First-principles data

HSE06 ΔSCF on r2SCAN+rVV10 geometries run on hydroxylated monoclinic ZrO2(-111), with 4.5 bridging OH per nm², Cl atom (bonded to Si; accepting an H bond from O) of intact adsorbed Si2Cl6, coverage 0.75 per nm² (remark: its lab check passed, but had no case like this; partly dissociated, with a bond stretched by over 18%; a bond of the surface opens) finished: Cl 2p3/2 core ionization energy (relative to the vacuum level of the surface with no adsorbate, calibrated using one experimental peak) = 202.98 eV
PBEsol ΔSCF on r2SCAN geometries run on zinc blende InP, indium-site ruthenium, charge +1, atom: P with 1 Ru at 2.27 Å and 3 In at 2.63 Å, 2.3 Å from the defect (remark: such values missed their lab check, which had only other elements; one k-point can split like atoms by about 0.3 eV) finished: P 2p core-electron binding energy shift (ΔCEBE) relative to the pristine lattice = 0.51 eV
CCSD(T) with measured sublimation enthalpies run on reaction MoCp2Cl2(g) + 5/4 NH3(g) → Mo(s) + 7/4 CpH(g) + 5/4 HCN(g) + 2 HCl(g) finished: ΔH_rxn(298 K) = 2.74 eV
r2SCAN+rVV10//rev-vdW-DF2 run on OH adsorbate on Si-terminated Mo3Si(110) bearing 17.7 O atoms nm⁻², slab area 1.35 × 10⁻¹⁴ cm² per cell (remark: the same calculation in rev-vdW-DF2 missed its lab check on clean surfaces; the surface itself rearranges; the layer rearranges into a lower form than its reference; the layer has a lower arrangement that the search missed; may include a further rebuilding of the surface) finished: formation energy ΔEf with respect to gaseous H2O and H2 = -3.08 eV, ΔΔE_ads vs. clean surface (positive = weaker binding) = -2.25 eV
PBEsol at r2SCAN's lattice run on α-Al2O3 (R-3c), N on O's site next to interstitial Cu, charge +1, C1 symmetry finished: mean N–Al distance over 2 neighbors of the defect N atom in a 80-site cell with one k-point = 1.905 Å
r2SCAN meta-GGA run on wurtzite GaN (P6_3mc, no. 186), sulfur–zinc defect pair (S(N)–Zn(Ga)), charge 0, Cs symmetry, local vibrational mode: the 2nd highest of 3, in a phonon gap finished: fractional contribution of the defect's sulfur atom to the kinetic energy of the mode = 0.76, kinetic energy fraction of the mode localized on a Ga neighbor at 2.23 Å from the defect S = 0.14, kinetic energy fraction of the mode localized on a Ga neighbor at 2.24 Å from the defect S = 0.07, angle of the mode eigenvector to the crystallographic c axis at the defect's sulfur atom = 44 degrees
RPBE//r2SCAN+rVV10 run on hexagonal 4H-SiC(11-20), initially bare, with Cl adsorbed at 14.9 per nm², reaction HCl(g) → Cl(surface) + 1/2 H2(g), periodic surface cell, 1.07 nm² in area (remark: r2SCAN+rVV10 missed its lab check on metals; a rebuilt layer, which a real surface needn't reach) finished: integral reaction energy at this coverage, averaged from zero coverage = -0.52 eV
rev-vdW-DF2 run on SiH2I adsorbed on Si-terminated tetragonal WSi2(112) precovered with 18.5 W per nm², 1.24 nm² cell (remark: this method missed its lab check on clean surfaces; an adsorbed state may be short-lived; the layer is metastable) finished: ΔE_form with SiH4, HI and H2 gases as the energy reference = -4.03 eV